DFT results

| Crystal | Space group | System | Method | Remark | Result |
|---|---|---|---|---|---|
| chalcopyrite silver aluminum telluride | - | - | PBEsol | - | stiffness matrix element C33 62.65 GPa; stiffness matrix element C44 23.77 GPa; νH 0.343; longitudinal sound velocity vl (polycrystalline) 3.686 km s⁻¹; transverse elastic wave velocity in the polycrystal 1.802 km s⁻¹; θD from elastic constants 194.1 K |
| B20 chromium monogermanide | - | pressure: 3 GPa | HSE06 | - | net magnetic moment μ 1.00 μ_B/atom |
| orthorhombic AlNZr3 | Cmcm | uniaxial [001] strain of +3%, laterally clamped | PBEsol | - | electronic DOS in a window of about ±0.2 eV centered on the Fermi energy 0.616 states/eV per atom; E_strain 11.22 meV per atom; σ (uniaxial, tension positive) 6.999 GPa |
| BaZrSn2O7 | C2 | - | r2SCAN | - | electron effective mass 0.46 m0 |
| tetragonal ordered TaMn2Ge0.5Si0.5 | P4/mmm | - | HSE06 | doubtful: it relaxed to a cell whose proportions differ from the given one's by over 8% | lowest zone-centre optic mode frequency (negative when imaginary) 65.28 cm-1 |
| rhombohedral As4HgIn4S | R3m | lattice parameters set to HgIn4As4Se values | r2SCAN | - | mean NN distance 2.613 Å; average distance from the S site to its 4 nearest neighbors 2.655 Å |
| tetragonal CdCuGaHgS4 | I-4 | - | PET-OMAD-S (machine-learned potential) | - | G_Hill 22.87 GPa; isotropic Young's modulus in the Voigt–Reuss–Hill (VRH) scheme 61.77 GPa; stiffness matrix element C11 84.48 GPa; stiffness matrix element C12 58.08 GPa; stiffness matrix element C13 60.78 GPa; stiffness matrix element C33 91.95 GPa |
| cubic Ni4PdTi | F-43m | +1.2% uniaxial deformation along [001] | vdW-DF2 | - | electronic DOS in a window of about ±0.2 eV centered on the Fermi energy 1.168 states/eV per atom; E_strain 0.918 meV per atom; σ (uniaxial, tension positive) 1.913 GPa |
| orthorhombic Ag2HgPbS2Te2 | Aem2 | - | MS0 | - | enthalpy of formation -0.10 eV/atom |
| orthorhombic AsGa6P4Sb | C222 | - | rSCAN | - | calculated direct band gap 1.128 eV |
| Bi4STe5 | Cm | - | HSEsol | - | calculated direct band gap 0.817 eV |
| tetragonal As3Be4Cs | P4/mmm | - | RS-DDH | - | calculated direct band gap 1.367 eV |
| monoclinic Se2SnTe2Ti | P2/m | - | LDA | - | enthalpy of formation -0.53 eV/atom |
| trigonal BaK2MnO8V2 | P-3m1 | ε_biax = +2% in the (11-20) plane | r2SCAN | doubtful | reciprocal of the direction-averaged inverse hole effective mass 8.257 m0 |
| CsRbMgCrH6 | P3m1 | spins alternating (10-10) planes | r2SCAN | - | net magnetic moment μ 0.00 μ_B/atom |
| La3Cu2Sn4 | C2/m | +2% biaxial strain in the (100) plane | HISS | - | calculated band-gap energy 0.00 eV |